First-principles data

TiPbPBr, two-dimensional (2D) nanosheet, in the ZrPbPBr lattice / PBEsol / work function: 4.3 eV
HfSnSe2Te2, sheet / rSCAN (remark: doubtful) / work function: 5.4 eV
TaMo$_{3}$Se$_{8}$, two-dimensional (2D) nanosheet / r²SCAN / work function: 5.5 eV
TiSe$_{2}$, two-dimensional (2D) nanosheet / r²SCAN+rVV10 / work function: 5.4 eV
SnCuO$_{2}$, two-dimensional (2D) nanosheet, uniaxially strained in-plane by -1.2%, normal to a shortest lattice vector / PBE+D3(BJ) (remark: doubtful) / work function: 5.0 eV
TiSeTe, two-dimensional (2D) nanosheet, in the HfSeTe lattice / LDA (remark: doubtful) / work function: 5.2 eV
WS$_{2}$, two-dimensional (2D) nanosheet, uniaxial strain of +6% parallel to the shortest primitive vector / rSCAN / work function: 6.0 eV
VMoSeTe3, sheet / PBEsol (remark: doubtful) / work function: 5.1 eV
PdTaNbS$_{6}$, two-dimensional (2D) nanosheet / PBE / work function: 5.5 eV
Ta$_{3}$Se$_{2}$S$_{4}$, two-dimensional (2D) nanosheet / PBEsol / work function: 5.8 eV
MoHfSe2Te2, two-dimensional crystal / PBE (remark: doubtful) / work function: 5.0 eV
In$_{2}$STe$_{2}$, two-dimensional (2D) nanosheet / PBE (remark: doubtful) / work function: 5.6 eV
Ga2SeTe2, sheet, on the lattice of Sc2SeTe2 / LDA / work function: 5.4 eV
ordered TiS$_{0.5}$Se$_{1.5}$, two-dimensional (2D) nanosheet, uniaxially strained in-plane by -1.5%, normal to a shortest lattice vector / PBE / work function: 5.3 eV
Ge3S2Te3Se, sheet, on the lattice of Sn3S2Te3Se / PBEsol (remark: doubtful) / work function: 5.6 eV
GeBi$_{2}$S$_{2}$Te$_{2}$, two-dimensional (2D) nanosheet / PBE+SOC (remark: doubtful) / work function: 5.4 eV
NiSe, two-dimensional (2D) nanosheet, +1% in-plane biaxial strain / PBE+SOC / work function: 4.5 eV
SSe2Sn2Te, 2D sheet / PBE (remark: doubtful) / work function: 5.1 eV
CrS$_{2}$, two-dimensional (2D) nanosheet / LDA / work function: 5.2 eV
CrNbS$_{4}$, two-dimensional (2D) nanosheet, in the CrNbSe$_{4}$ lattice / optB86b-vdW / work function: 6.0 eV
HfZrSn$_{2}$Se$_{8}$, two-dimensional (2D) nanosheet / PBEsol (remark: doubtful) / work function: 5.8 eV
TiSSe, two-dimensional (2D) nanosheet / r²SCAN (remark: doubtful) / work function: 5.5 eV
CuNiO4, sheet, +1% biaxial strain in its plane / PBE+U / work function: 8.0 eV
TaSe$_{2}$, two-dimensional (2D) nanosheet, ε = +3% along the shortest lattice translation, zero transverse strain / r²SCAN / work function: 5.5 eV